Computed values

compound	case	functional	ΔH_sol(Rh on Pd site) [eV]	ΔH_sol(Rh on Pd site) at saturation [eV]	change in supercell volume on replacing one palladium atom with rhodium [Å3]	Rh–vacancy binding energy for Rh on the Pd site [eV]
MnP-type palladium monosilicide	single rhodium impurity atom	DFT-r2SCAN	-1.89	-0.07	-2.5	-0.21